r2SCAN, of the electrons alone, at long wavelengths predicts that thortveitite-type scandium digermanate (C2/m) has a refr. index of 1.891 and a birefringence of 0.052. Experimentally, it has a refractive index of 1.847.
r2SCAN, of the electrons alone, at long wavelengths predicts that Cs2Te4O9 (I-42d) has a refr. index of 1.969 and a birefringence of 0.003.
r2SCAN, of the electrons alone, at long wavelengths gives BaBi2O4 (C2/m) a refr. index of 2.166 and a birefringence of 0.216.
r2SCAN, of the electrons alone, at long wavelengths gives LuTa3O9 (P2_1/m) a refr. index of 2.216 and a birefringence of 0.099.
r2SCAN0, of the electrons alone, at long wavelengths gives Sr2Zr7O16 (R-3) a refr. index of 2.003 and a birefringence of 0.033.
r2SCAN, of the electrons alone, at long wavelengths predicts that Ca3Sn2O7 (Cmc21) has a refr. index of 1.933 and a birefringence of 0.017.
r2SCAN, of the electrons alone, at long wavelengths predicts that ZrTiO4 (P21212) has a refr. index of 2.378 and a birefringence of 0.141. Experiment gives ZrTiO4 (Pbcn) a refractive index of 2.2 (film, at 500 nm).
r2SCAN, of the electrons alone, at long wavelengths gives La3InO6 (Cmc2_1) a refr. index of 2.051 and a birefringence of 0.060.
HSE06, on the structure from r2SCAN+U, of the electrons alone, at long wavelengths predicts that alpha-manganese(II) orthogermanate has a refr. index of 1.876 and a birefringence of 0.082. When Mn2GeO4 (high-pressure form, orthorhombic, Pbam) is measured, the refractive index is 2.04 (mean index).
r2SCAN, of the electrons alone, at long wavelengths predicts that sulvanite-type copper vanadium telluride has a refr. index of 3.266 and a birefringence of 0.000.
r2SCAN, of the electrons alone, at long wavelengths predicts that BaSrO2 (R-3m) has a refr. index of 1.934 and a birefringence of 0.002.
r2SCAN, of the electrons alone, at long wavelengths gives Ba3AsP2 (P-62m) a refr. index of 2.672 and a birefringence of 0.391.